Calculated properties

Formula  Space group  System  Theory  Result
hexagonal La2O2S  P-3m1  (11-20) surface, 8.0 Å film  PBEsol  electron affinity 1.7 eV
Ge2S2SeTe  Pm  -  LDA  calculated band gap 0.0 eV
Zr2ZnAl  Amm2  -  MACE-MPA-0 (machine-learned potential)  shear modulus (Hill average) 51.95 GPa; Young's modulus (Hill average) 132.5 GPa; Poisson's ratio (Hill average) 0.276; longitudinal speed of sound in a polycrystal 5.303 km/s; transverse speed of sound in a polycrystal 2.952 km/s; elastic Debye temperature 365.9 K
Sr6RhGa2 (10-10) surface  P-62m  22.9 Å thin film  r2SCAN  surface energy 0.5 J/m²